compound, symmetry, system, theory, energy of substitution [eV]
rhombohedral LuAlB2O6, "R-3, #148", "zinc on the aluminum site (Zn_Al), on 1 of 4 sublattice sites", DFT-PBEsol, 6.17